Calculated properties

| Formula | Symmetry | Theory | Remark | Result | experimental value |
|---|---|---|---|---|---|
| BaSr2Ag3 | P4/mmm | r2SCAN | - | dip position in the reflection spectrum 700 nm; R at the reflectance dip 33 % | - |
| strontium silver aluminum silicide Sr2AgAl4Si3 | P-4m2, no. 115 | r2SCAN | - | atomic volume 21 Å3/atom | - |
| Ba5(AsO4)3Cl | P63/m | r2SCAN shifted to the HSE06 gap | - | refractive index in the long-wavelength limit 1.74; electronic part of the relative permittivity (ε_el) 3.04; n(589 nm) 1.76; double refraction at long wavelengths 0.006; birefringence at 589 nm 0.007; Abbe number 54 | refractive index = 1.88 (at 589 nm, in the basal plane) |
| intermetallic Y2PdPt5 | Pbam, no. 55 | r2SCAN | - | atomic volume 17 Å3/atom | - |
| rubidium terbium yttrium sulfide Rb3TbY2S6 | C2/m, no. 12 | r2SCAN+rVV10 | - | CBM effective mass 0.55 m_0 | - |
| AgBi3O2(PO4)2 | P1 | r2SCAN shifted to the HSE06 gap + SOC | - | refractive index approximately perpendicular to (001) at a wavelength of 589 nm 2.08; 589 nm refractive index along an indicatrix axis inclined at 47° to b 2.13; refractive index for 589 nm light polarised at an angle of 38° to the a-axis 2.17 | - |
| Ce2Cr2Si2C | C2/m, no. 12 | r2SCAN | - | bulk resistivity times mean free path along the axis where the product is largest 67.5 ×10⁻¹⁶ Ω m² | - |
| intermetallic NiRh4ZnGa2 | P4/mmm, no. 123 | r2SCAN | - | elastic modulus c11 356 GPa; elastic modulus c12 124 GPa; elastic modulus c13 167 GPa; elastic modulus c33 308 GPa; elastic modulus c44 119 GPa; elastic modulus c66 70.5 GPa | - |
| rubidium neodymium terbium sulfide Rb3NdTb2S6 | C2/m, no. 12 | r2SCAN+rVV10 shifted to the HSE06 gap | 4f levels left out | optical absorption edge at 1 μm⁻¹ (direct transitions only) 3.71 eV; calculated offset of the absorption onset above the band gap 0.56 eV; optical absorption edge at 10 μm⁻¹ (direct transitions only) 3.80 eV; direct-transition absorption coefficient α(589 nm) 0.00 per μm; photovoltaic efficiency limit of a 0.5 μm film from direct optical transitions 0.5 % | - |
| barium tantalum oxide BaTa4O6 | P4/mmm, no. 123 | r2SCAN | - | N_5d(E_F) of Ba in states/(eV·Ba atom) 0.029; N_5d(E_F) of Ta in states/(eV·Ta atom) 0.40; N_2p(E_F) of O in states/(eV·O atom) 0.035 | - |
| Mg6In2Sn | P42/mnm | r2SCAN | - | real relative permittivity (n² − k²) at 633 nm -33; Im(ε) at 633 nm 20 | - |
| MnNi8Al2 | C2/m | r2SCAN | - | avg. Bader vol. (Mn) 10.2 Å^3; avg. Bader vol. (Ni) 12.8 Å^3; avg. Bader vol. (Al) 5.3 Å^3 | - |